Computed values

Formula	Symmetry	System	Method	Minimum Ge/Zn site-exchange energy [eV]
kesterite Ag2ZnGeS4	I-4	elements: Ge and Zn	r2SCAN meta-GGA	1.34